Simulation summary

* gaseous SH2: PBE0-D3(BJ) distance from the central S to the ligand H atom 1.341 Å, q(S) of the central atom, IAO -0.27 e, QTAIM charge on the central S 0.08 e
* gaseous SH(OiPr)⁻, doublet, anion of: hydrido(isopropoxo)sulfur: ωB97X-D3(BJ) centre-to-ligand S–H distance 1.339 Å, sulfur–oxygen distance 2.375 Å, angle between the S–H and S–O bonds 80 degrees